Crystal & Space group & Case & Method & Remark & Result \\
\hline
corundum (alumina) & - & Si at the Al position adjacent to C at the O position, charge 0, C1 symmetry, atom: the defect's Si, with 1 C and 5 O as neighbours & r²SCAN & - & highest single-atom vibrational wavenumber with all other atoms frozen 602 cm-1; middle principal Einstein frequency of the atom with the rest of the lattice held fixed 463 cm-1; Einstein wavenumber along the softest principal axis (all other atoms fixed) 426 cm-1 \\
wurtzite GaN & P63mc & Li on Ga's site next to Mg on Ga's site, charge -1, C1 but nearly Cs symmetry, atom: the defect's Li, with 4 N as neighbours & r²SCAN & a nearby empty level may soften the modes too much & highest single-atom vibrational wavenumber with all other atoms frozen 483 cm-1; middle principal Einstein frequency of the atom with the rest of the lattice held fixed 388 cm-1; Einstein wavenumber along the softest principal axis (all other atoms fixed) 331 cm-1 \\
hexagonal boron nitride & - & Si at the B position adjacent to C at the B position, at the measured lattice, charge +1, C1 symmetry, atom: the defect's C, with 3 N as neighbours & RPBE & - & highest single-atom vibrational wavenumber with all other atoms frozen 1242 cm-1 \\
4H-silicon carbide & P6_3mc, No. 186 & N at the C position adjacent to a C-on-Si antisite, 4H polytype, charge -1, Cs symmetry, atom: the defect's N, with 3 Si as neighbours & PBEsol at r²SCAN's lattice & - & highest single-atom vibrational wavenumber with all other atoms frozen 750 cm-1 \\